First-principles data

Ca2Pt6GeP [Pmmn] was studied in r2SCAN meta-GGA, where its calculated band gap including spin-orbit coupling equals 0.00 eV.
Within r²SCAN+rVV10, KEuHgSe3 [Cmcm] is found to have a calculated band gap including spin-orbit coupling of 0.00 eV.